1. Cu3IrIn8 (Pm-3m): DFT-PBEsol Voigt–Reuss–Hill shear modulus 35.01 GPa, Young's modulus (Voigt–Reuss–Hill average) 91.66 GPa, elastic stiffness constant C11 127.1 GPa, elastic stiffness constant C12 56.38 GPa, elastic stiffness constant C44 34.80 GPa, Hill-averaged Poisson ratio 0.309
2. La4AlSiNO8 (P21/c): DFT (r2SCAN) Voigt–Reuss–Hill shear modulus 55.17 GPa, Young's modulus (Voigt–Reuss–Hill average) 143.6 GPa, Hill-averaged Poisson ratio 0.301, aggregate compressional wave velocity V_P 6.036 km s⁻¹, v_t (polycrystal) 3.220 km s⁻¹
3. SiNi3Ge2 (P3m1): PET-OMat-S (machine-learned potential) Voigt–Reuss–Hill shear modulus 17.93 GPa, Young's modulus (Voigt–Reuss–Hill average) 51.10 GPa, elastic stiffness constant C11 165.0 GPa, elastic stiffness constant C12 144.6 GPa, elastic stiffness constant C13 64.74 GPa, elastic stiffness constant C33 159.4 GPa
4. TiMoCo6 (Fm-3m): PET-OMat-S (machine-learned potential) Voigt–Reuss–Hill shear modulus 117.8 GPa, Young's modulus (Voigt–Reuss–Hill average) 295.7 GPa, elastic stiffness constant C11 296.2 GPa, elastic stiffness constant C12 153.4 GPa, elastic stiffness constant C44 164.8 GPa, Hill-averaged Poisson ratio 0.255
5. Mg2Hg2S3Te (R3m): DFT-PBEsol Voigt–Reuss–Hill shear modulus 14.13 GPa, Young's modulus (Voigt–Reuss–Hill average) 38.84 GPa, elastic stiffness constant C11 76.64 GPa, elastic stiffness constant C12 43.11 GPa, elastic stiffness constant C13 35.28 GPa, elastic stiffness constant C33 81.13 GPa
6. SnPtSe4 (Imma): PET-OMat-S (machine-learned potential) Voigt–Reuss–Hill shear modulus 24.18 GPa, Young's modulus (Voigt–Reuss–Hill average) 58.93 GPa, Hill-averaged Poisson ratio 0.219, aggregate compressional wave velocity V_P 3.192 km s⁻¹, v_t (polycrystal) 1.916 km s⁻¹, Debye temperature Θ_D from the average sound velocity 211.8 K
7. ZrPtNi3Pd (Cc): PET-OMat-S (machine-learned potential) Voigt–Reuss–Hill shear modulus 83.47 GPa, Young's modulus (Voigt–Reuss–Hill average) 218.5 GPa, maximum phonon frequency at Γ (simulation cell) 359.9 cm⁻¹, energy relative to the ordered R3m structure -4.297 meV per atom, Hill-averaged Poisson ratio 0.309, aggregate compressional wave velocity V_P 5.159 km s⁻¹
8. Mn2Ge (P-62m): MACE-MPA-0 (machine-learned potential) (remark: doubtful: it relaxed to a cell whose proportions differ from the given one's by over 8%) Voigt–Reuss–Hill shear modulus 50.16 GPa, Young's modulus (Voigt–Reuss–Hill average) 128.8 GPa, elastic stiffness constant C11 214.7 GPa, elastic stiffness constant C12 79.69 GPa, elastic stiffness constant C13 91.05 GPa, elastic stiffness constant C33 84.06 GPa
9. Hf2FeIn (P4/mmm): PET-OMat-S (machine-learned potential) Voigt–Reuss–Hill shear modulus 34.43 GPa, Young's modulus (Voigt–Reuss–Hill average) 93.28 GPa, elastic stiffness constant C11 202.5 GPa, elastic stiffness constant C12 60.85 GPa, elastic stiffness constant C13 80.46 GPa, elastic stiffness constant C33 129.2 GPa
10. RbCrSe2 (C2/c): SevenNet-0 (machine-learned potential) Voigt–Reuss–Hill shear modulus 4.02 GPa, Young's modulus (Voigt–Reuss–Hill average) 10.76 GPa, maximum phonon frequency at Γ (simulation cell) 297.2 cm⁻¹, Hill-averaged Poisson ratio 0.339, aggregate compressional wave velocity V_P 2.110 km s⁻¹, v_t (polycrystal) 1.042 km s⁻¹
11. Sn6SSeTe4 (P-3m1): MACE-MPA-0 (machine-learned potential) Voigt–Reuss–Hill shear modulus 20.32 GPa, Young's modulus (Voigt–Reuss–Hill average) 52.37 GPa, elastic stiffness constant C11 68.03 GPa, elastic stiffness constant C12 25.66 GPa, elastic stiffness constant C13 32.73 GPa, elastic stiffness constant C33 53.65 GPa
12. Na3TaSe4 (I-42m): GAM Voigt–Reuss–Hill shear modulus 5.18 GPa, Young's modulus (Voigt–Reuss–Hill average) 14.22 GPa, elastic stiffness constant C11 25.93 GPa, elastic stiffness constant C12 14.57 GPa, elastic stiffness constant C13 15.67 GPa
13. CaSc2CSn (P4/mmm): PET-OMAD-S (machine-learned potential) Voigt–Reuss–Hill shear modulus 72.35 GPa, Young's modulus (Voigt–Reuss–Hill average) 168.8 GPa, elastic stiffness constant C11 200.2 GPa, elastic stiffness constant C12 51.09 GPa, elastic stiffness constant C13 22.24 GPa, elastic stiffness constant C33 173.1 GPa
14. CdHg3Zn3Te7 (R3m): SevenNet-l3i5 (machine-learned potential) Voigt–Reuss–Hill shear modulus 14.37 GPa, Young's modulus (Voigt–Reuss–Hill average) 38.13 GPa, elastic stiffness constant C11 59.36 GPa, elastic stiffness constant C12 26.44 GPa, elastic stiffness constant C13 22.46 GPa, elastic stiffness constant C33 68.07 GPa
15. Cs2LiFeCl6 (Fm-3m): SevenNet-l3i5 (machine-learned potential) (remark: not the ground state) Voigt–Reuss–Hill shear modulus 9.35 GPa, Young's modulus (Voigt–Reuss–Hill average) 24.93 GPa, elastic stiffness constant C11 31.10 GPa, elastic stiffness constant C12 21.83 GPa, elastic stiffness constant C44 14.91 GPa, Hill-averaged Poisson ratio 0.333
16. Ru2Rh4Ni5 (P-1): MACE-MPA-0 (machine-learned potential) Voigt–Reuss–Hill shear modulus 108.8 GPa, Young's modulus (Voigt–Reuss–Hill average) 283.4 GPa, Hill-averaged Poisson ratio 0.302, aggregate compressional wave velocity V_P 6.001 km s⁻¹, v_t (polycrystal) 3.193 km s⁻¹, Debye temperature Θ_D from the average sound velocity 453.7 K